Calculated properties

Ga3BiSb2Se6Te3 [P31m, No. 157] was studied in rev-vdW-DF2, where its V/N equals 26.5 Å3/atom.